Calculated properties

Within DFT (r2SCAN), an In atom (with a share of the trapped electrons; neighbours O at 2.01, 2.10 and 2.22 Å; nearest metal Ga at 2.49 Å; 2.19 Å from the defect) at an O vacancy (charge 0; the missing O was bonded to 1 In and 2 Ga; nearest metals Ga at 1.6 Å, Ga at 1.8 Å, In at 2.2 Å, Ga at 3.2 Å and Ga at 3.5 Å) in amorphous In-Ga oxide (In:Ga = 1:2) (remark: not checked against measurements; a learned potential made the glass; with the core hole its sign may differ) is found to have an initial-state In 1s binding energy relative to the average for indium in the defect-free film of 0.09 eV and an initial-state indium 1s core-electron binding energy minus that of the same atom without the defect of 0.20 eV.
An In atom (bonded to 6 O; 3.67 Å from the defect) at an O vacancy holding one H (charge -1; as H on metal; the missing O was bonded to 3 In and 1 Ga; nearest metals Ga at 1.3 Å, In at 1.7 Å, In at 2.6 Å, In at 2.6 Å and In at 3.7 Å) in amorphous In-Ga oxide (In:Ga = 3:1) was studied in DFT (r2SCAN) (remark: not checked against measurements; a learned potential made the glass; metals trap two of the electrons, and in HSE06 such forms are almost never as stable as charge +1; without the cell's charged background, about 0.2 eV higher per unit of positive charge; with the core hole its sign may differ), where its initial-state In 1s binding energy relative to the average for indium in the defect-free film equals -0.26 eV and its initial-state indium 1s core-electron binding energy minus that of the same atom without the defect equals 0.07 eV.
Within DFT (r2SCAN), an In atom (bonded to 5 O; 3.24 Å from the defect) at interstitial H (charge +1; as a hydroxyl; nearest metals In at 2.7 Å, In at 2.8 Å, In at 3.1 Å, In at 3.2 Å and In at 3.2 Å) in amorphous In2O3 (a-In2O3) (remark: not checked against measurements; a learned potential made the glass; includes a lasting rearrangement of the glass; without the cell's charged background, about 0.2 eV higher per unit of positive charge; with the core hole its sign may differ) is found to have an initial-state In 1s binding energy relative to the average for indium in the defect-free film of 0.21 eV and an initial-state indium 1s core-electron binding energy minus that of the same atom without the defect of 0.10 eV.
Within DFT (r2SCAN), an In atom (neighbours O at 2.08, 2.09, 2.14, 2.17 and 2.24 Å; nearest metal Ga at 3.04 Å) in a-InGaZnO4 obtained at a quenching rate of 270 K ps⁻¹ (quenched, defect-free, sample ID 8) (remark: not checked against measurements; a learned potential made the glass) is found to have an initial-state In 1s binding energy relative to the average for indium in the defect-free film of 0.54 eV.
An In atom (bonded to 6 O; 3.65 Å from the defect) at an O vacancy (charge 0; the missing O was bonded to 2 In, 1 Ga and 1 Zn; nearest metals In at 1.4 Å, Ga at 1.7 Å, Zn at 2.5 Å, In at 2.5 Å and In at 3.7 Å) in amorphous In-Ga-Zn oxide (In:Ga:Zn = 3:1:1) was studied in DFT (r2SCAN) (remark: not checked against measurements; a learned potential made the glass; with the core hole its sign may differ), where its initial-state In 1s binding energy relative to the average for indium in the defect-free film equals 0.05 eV and its initial-state indium 1s core-electron binding energy minus that of the same atom without the defect equals -0.03 eV.
An In atom (bonded to 4 O; to 5 O without the defect; 3.05 Å from the defect) at interstitial H (charge -1; as a hydroxyl; nearest metals Ga at 2.4 Å, In at 2.5 Å, Ga at 2.6 Å, In at 2.6 Å and In at 2.7 Å) in amorphous In-Ga-O with In:Ga = 2:1 was studied in DFT (r2SCAN) (remark: not checked against measurements; a learned potential made the glass; metals trap two of the electrons, and in HSE06 such forms are almost never as stable as charge +1; without the cell's charged background, about 0.2 eV higher per unit of positive charge; with the core hole its sign may differ), where its initial-state In 1s binding energy relative to the average for indium in the defect-free film equals 0.46 eV and its initial-state indium 1s core-electron binding energy minus that of the same atom without the defect equals 0.19 eV.
Within DFT (r2SCAN), an In atom (with a share of the trapped electrons; neighbours O at 2.11, 2.22, 2.23 and 2.42 Å; nearest metal Zn at 2.56 Å; 2.94 Å from the defect) at an O vacancy holding one H (charge -1; as H on metal; the missing O was bonded to 2 In and 2 Zn; nearest metals Zn at 1.5 Å, Zn at 2.1 Å, In at 2.5 Å, In at 2.5 Å and In at 2.9 Å) in amorphous In-Ga-Zn oxide (In:Ga:Zn = 2:1:1) (remark: not checked against measurements; a learned potential made the glass; it may ionize in a larger cell; metals trap two of the electrons, and in HSE06 such forms are almost never as stable as charge +1; includes a lasting rearrangement of the glass; without the cell's charged background, about 0.2 eV higher per unit of positive charge; with the core hole its sign may differ) is found to have an initial-state In 1s binding energy relative to the average for indium in the defect-free film of 0.17 eV and an initial-state indium 1s core-electron binding energy minus that of the same atom without the defect of -0.02 eV.
Within DFT (r2SCAN), an In atom (bonded to 6 O; to 5 O without the defect; 2.05 Å from the defect) at an O vacancy (charge +2; the missing O was bonded to 3 In and 1 Ga; nearest metals In at 2.0 Å, In at 2.4 Å, In at 2.7 Å, Ga at 2.9 Å and In at 3.2 Å) in amorphous mixed oxide of indium, gallium and zinc in the atomic proportions 4:2:3 (remark: not checked against measurements; a learned potential made the glass; without the cell's charged background, about 0.2 eV higher per unit of positive charge; with the core hole its sign may differ) is found to have an initial-state In 1s binding energy relative to the average for indium in the defect-free film of -0.08 eV and an initial-state indium 1s core-electron binding energy minus that of the same atom without the defect of 0.01 eV.